First-principles data

Q: What does r²SCAN give for HfZrTi6Ge4 (space group Amm2)?
A: The cell volume per atom is 17.1 Å3/atom.

Q: What does mTASK give for CoSiY (space group P4/nmm, no. 129)?
A: The electronic density of states near the Fermi level (within about 0.2 eV) is 0.333 states/eV per atom.

Q: What does sX-LDA give for the (010) surface of BaI2O6 (space group C2/c, no. 15) (7.9-Å-thick slab)?
A: The calculated direct gap E_g,dir is 4.799 eV.

Q: What does WC give for Ba4GaGe7 (space group P-6m2)?
A: The E_form is -0.53 eV atom⁻¹.

Q: What does rVV10 give for a 2D form of SnTe4Zr (space group P2/m, no. 10) (1 layer thick)?
A: The cleavage energy is 0.40 J/m².

Q: What does mBEEF give for Zr6RhAl2 (space group P-62m)?
A: The electronic density of states near the Fermi level (within about 0.4 eV) is 0.989 states/eV per atom.

Q: What does r2SCAN+SOC give for the (100) surface of InPd2Sb (space group P21/c, no. 14) (7.9-Å-thick slab) (remark: doubtful: it includes the strain energy of another functional's geometry)?
A: The surface energy σ is 1.15 J/m².

Task: estimate the GGA-PBEsol result for the (101) surface of AlGaSe4Sr (space group P4/nbm, no. 125) (9.6-Å-thick slab).
Answer: E_vac − E_CBM 3.79 eV

Q: What does r²SCAN give for neutral gold on the magnesium site (site 1 of 2) in Au12InMg3 (space group P4/mmm, no. 123) (simulation box of 32 atoms)?
A: The mean radial shift ⟨Δr⟩ of the defect's first neighbours (negative if inward) is 0.020 Å and the maximum host-atom displacement is 0.031 Å.

Q: What does r²SCAN give for Mn substituting for Ti in B2 TiRu (space group Pm-3m) (12.5% Mn)?
A: The electronic density of states near the Fermi level (within about 0.4 eV) is 0.426 states/eV per atom, the spin polarization around the Fermi energy is 38.24 %, the net spin magnetic moment per cell is 4.159 Bohr magnetons and the largest atomic spin magnetic moment is 3.901 Bohr magnetons.

Task: estimate the r²SCAN result for cobalt incorporated on the rhodium sublattice in In3IrRhTi3 (space group P3, no. 143) (1 of 6 replaced).
Answer: electronic density of states near the Fermi level (within about 0.4 eV) 0.530 states/eV per atom

Q: What does r²SCAN give for Pd substituting for Hf in rock-salt HfC (space group Fm-3m) (12.5% Pd)?
A: The electronic density of states near the Fermi level (within about 0.4 eV) is 0.135 states/eV per atom.